We ran r²SCAN molecular dynamics on the recoil ejection of OH from the surface of aminated monoclinic HfO2(001), with 3.8 bridging NH2 and 3.8 bridging OH per nm² (one run with OH recoiling as a unit at an initial 8.422 eV along the outward normal, bound to the surface by 2 O–Hf bonds, its O starting 1.69 Å below the uppermost atom, 1.06 nm² supercell at 0 K) and found that its outward z-displacement of OH at time 51.53 fs is 3.50 Å, its outward z-displacement of OH at time 63.35 fs is 4.03 Å and its outward z-displacement of OH at time 75.2 fs is 4.53 Å. When the recoil ejection of OH from the surface of amorphous Si2N2O with 1.7 NH2, 3.4 OH and 3.4 NH per nm² (recoil: 7.624 eV to whole OH, direction: outward normal, surface attachment: 1 O-Si bond, depth of group's O below highest atom: 1.02 Å, cell: 1.18 nm², temperature: 0 K, one trajectory) is calculated with r²SCAN molecular dynamics (remark: a learned potential made the glass), the outward z-displacement of OH at time 5.84 fs is 0.52 Å, the outward z-displacement of OH at time 12.97 fs is 1.06 Å, the outward z-displacement of OH at time 20.83 fs is 1.53 Å, the outward z-displacement of OH at time 31.49 fs is 2.02 Å, the outward z-displacement of OH at time 44.96 fs is 2.51 Å and the outward z-displacement of OH at time 62.96 fs is 3.04 Å.